First-principles data

| formula | symmetry | case | functional | remark | Hf-177 isotropic HFCC [MHz] | ¹⁷⁷Hf anisotropic hyperfine parameter b (A∥ = a + 2b) [MHz] |
|---|---|---|---|---|---|---|
| monoclinic HfO2 | P21/c | Mg on Hf's site next to W on Hf's site, charge -1, spin 1/2, about C1 symmetry, nucleus: Hf with 7 O at 2.04 to 2.24 Å, 3.48 Å from the atom with the most spin | r2SCAN on HSE06 geometries | hardly checked against measurements for such a metal; the isotropic part lacks core polarization | 6.93 | 0.21 |
| HfZrO₄ | No. 7 | tungsten atom occupying a hafnium lattice site paired with an oxygen self-interstitial (W_Hf–Oᵢ), polar orthorhombic phase, Hf and Zr in alternate (001) planes, charge -2, spin 1, about C1 symmetry, nucleus: Hf with 8 O at 2.07 to 2.35 Å, 3.5 Å from the atom with the most spin | DD-PBE0 on HSE06 geometries | hardly checked against measurements for such a metal; the isotropic part lacks core polarization | 10.2 | 0.51 |
| zircon-type HfSiO₄ | - | boron atom occupying a silicon lattice site paired with a fluorine atom occupying an oxygen lattice site (B_Si–F_O), charge +1, spin 1/2, about Cs symmetry, nucleus: Hf with 8 O at 2.04 to 2.38 Å, 2.38 Å from the atom with the most spin | DD-PBE0 on HSE06 geometries | the isotropic part lacks core polarization | -8.03 | -0.55 |